Calculated properties

Crystal, Symmetry, Method, Bulk modulus K [GPa]
GaAlAsSb, "R3m, rhombohedral", DFT (LDA), 64
MgZn3Ge4O12, C2, SevenNet-l3i5 (machine-learned potential), 62
CoRhAgCu, "P1, triclinic", MACE-MPA-0 (machine-learned potential), 140
GaAlNP, "Pmn2₁, orthorhombic", DFT-r2SCAN, 120
Cs₂SnI₆, "Fm3̄m, cubic", PET-OMAD-S (machine-learned potential), 11
ThMn2Ge2, I4/mmm, SevenNet-l3i5 (machine-learned potential), 101
ZrNbCN, "P3m1, trigonal", PET-OMAD-S (machine-learned potential), 251
CdZrSb₂, "P3m1, trigonal", DFT-PBE, 38
Be₃LaYAs₄, "P6̄m2, hexagonal", WC, 70
ordered Sn₀.₅Ge₀.₅O₂, "Cmmm, orthorhombic", DFT-PBEsol, 211
ordered Sc₀.₅In₀.₅N, "P4/mmm, tetragonal", DFT (LDA), 209
Mo3S4Se2, Cm, PET-MAD-S 1.6+D3(BJ) (machine-learned potential), 46